Simulation summary

zircon-type ZrSiO₄, Re replacing Zr by DD-RSH-CAM (remark: the carriers may be the host's own; a charge may not be stable) => q_min (lowest stable charge state) -3 e